Crystal	Space group	Case	Functional	Result
La₈CoPd₇As₈	P6̄m2, no. 187	spin polarisation off	r2SCAN	ΔHf -1.33 eV per atom
Zr₂Co₂Cd	P4/mbm, no. 127	-	r2SCAN	mass per unit volume 7.94 g cm⁻³; energy above the lowest-energy combination of other phases 46 meV/atom; atomization energy per atom 4.59 eV per atom; density of states at the Fermi level 0.83 per eV per atom
ScVAsSe2	P2/c	-	r2SCAN+rVV10	calculated band gap 0.11 eV
Sc₃ZrN	P6₃/mmc, no. 194	-	r2SCAN	volume per atom 19.4 A^3/atom